Compound & System & Method & Remark & Ge 2p BE shift vs. pristine crystal [eV] \\
\hline
diamond-cubic germanium & ($\mathrm{V_{Ge}}$–$\mathrm{P_{Ge}}$) defect complex, at the measured lattice, charge -1, atom: Ge with 3 Ge at 2.50 to 2.51 Å, 2.0 Å from the defect & PBEsol ΔSCF on r²SCAN geometries & such values missed their lab check; the ground state's spin is unsure; one k-point can split like atoms by about 0.3 eV & -0.83 \\